{"formula": "a shorted capacitor of polar (Pca21) Hf0.5Zr0.5O2 (001) between Cr(110) electrodes", "case": "8 cation planes thick, ordered alloy, bcc Cr strained to fit the film, abrupt single-domain model, polarization counted from cubic fluorite, at the interface that the polarization points away from", "xc": "r2SCAN+rVV10", "remark": "not checked against measurements; the electrode is strained by up to 5.4%", "interfacial Zr–Cr contact density (Zr in the film, Cr in the electrode) [per nm²]": 16.4, "closest Zr(film)···Cr(electrode) contact [Å]": 2.94, "average Zr(film)–Cr(electrode) contact distance [Å]": 3.24}